DFT results

Formula; Space group; System; Theory; Electronic density of states near the Fermi level (within about 0.2 eV) [states/eV per atom]; Spin polarization near the Fermi level [%]; Largest local spin magnetic moment μ_spin [μ_B]
MgFe6Ge4; -; (0001) slab, around 13 Å in thickness, indices relative to the ordered structure's axes, outermost Ge exchanged for Pb; DFT-HSE06; 0.321; 7.33; 2.975
USb(001) surface; Fm-3m; 12.2 Å thick film; TM; 1.672; 72.64; 2.498